Computed values

Within r²SCAN on HSE06 geometries, a sulfur substitutional on oxygen next to a titanium substitutional on hafnium in baddeleyite-type HfO2 (charge -2, spin 1, on the O site with 3 Hf at a mean 2.08 Å, about C1 symmetry, nucleus: O with 3 Hf at 2.10 to 2.19 Å and 1 Ti at 2.28 Å, 2.28 Å from the atom with the most spin) is found to have a ∫(ρ↑ − ρ↓) dV over the atom's Voronoi cell of 0.028 electrons.